| Compound | Space group | Case | Theory | Frequency at 50% cumulative lattice thermal conductivity [cm-1] | Frequency at 90% cumulative lattice thermal conductivity [cm-1] |
|---|---|---|---|---|---|
| ZrSnO4 | I-4m2 | at 300 K | r2SCAN | 86 | 250 |
| BZT (Ba3ZnTa2O9) | - | temperature: 600 K | r2SCAN | 77 | 354 |
| trigonal As1 Ca1 Mg2 P1 | P3m1, no. 156 | temperature: 600 K | r2SCAN | 82 | 159 |
| monoclinic Cu2 Ni1 O4 | C2/c, no. 15 | temperature: 300 K | r²SCAN+U | 69 | 176 |